Computed values

BaCo2Sb2 (Fmmm) by PBEsol+SOC => density of electronic states g(E) within roughly 0.4 eV on either side of the Fermi level 0.803 states/eV per atom, largest single-site spin moment (m_max) 0.837 μ_B, largest orbital moment magnitude on any atom 0.071 μ_B
HfTa5C6 (P-3m1) by DFT-r2SCAN => density of electronic states g(E) within roughly 0.4 eV on either side of the Fermi level 0.281 states/eV per atom
Ir2O8RuV (Immm, #71) by PBEsol+U (remark: doubtful: the run may have ended in a false, metastable or unconverged electronic or spin state) => density of electronic states g(E) within roughly 0.4 eV on either side of the Fermi level 0.509 states/eV per atom, spin polarisation near the Fermi level 14.67 %, largest single-site spin moment (m_max) 0.065 μ_B
Cu2FePt (P4/mmm, #123) by rev-vdW-DF2 => density of electronic states g(E) within roughly 0.4 eV on either side of the Fermi level 0.903 states/eV per atom, spin polarisation near the Fermi level -69.13 %, largest single-site spin moment (m_max) 2.925 μ_B
In7Pd5 (I4mm, #107) by vdW-DF => density of electronic states g(E) within roughly 0.4 eV on either side of the Fermi level 0.367 states/eV per atom
Cr2MoSi (Ama2, #40) by DFT (LDA) => density of electronic states g(E) within roughly 0.4 eV on either side of the Fermi level 0.647 states/eV per atom, mixing enthalpy with respect to Pm-3n Mo3Si and Pm-3n Cr3Si 59.64 meV atom⁻¹
GaHf3Ru2 (P4/mmm, #123) by DFT-PBEsol => density of electronic states g(E) within roughly 0.4 eV on either side of the Fermi level 0.614 states/eV per atom, highest Γ-point phonon frequency of the simulation cell 211.8 1/cm
B5In2Sb7 (R3m, #160) by DFT-r2SCAN => density of electronic states g(E) within roughly 0.4 eV on either side of the Fermi level 0.183 states/eV per atom
CaNbO3 (I4/mcm, #140) by AM05 => density of electronic states g(E) within roughly 0.4 eV on either side of the Fermi level 0.308 states/eV per atom
B6Si (R-3m, #166) by DFT (LDA) => density of electronic states g(E) within roughly 0.4 eV on either side of the Fermi level 0.136 states/eV per atom
Cu4Sc3Si4Y (C2/m, #12) by DFT-r2SCAN => density of electronic states g(E) within roughly 0.4 eV on either side of the Fermi level 0.399 states/eV per atom, highest Γ-point phonon frequency of the simulation cell 368.9 1/cm
Ag2BrCl3 (Pm, #6) by v2-sregTM => density of electronic states g(E) within roughly 0.4 eV on either side of the Fermi level 0.655 states/eV per atom